DFT results

hybrid DFT (HSE06) gives interstitial F in MgO (Fm-3m) (remark: the guest may have taken a host atom's site; this charge state isn't settled) a distance from the F atom to its nearest neighbour, Mg (charge +2) of 2.10 Å.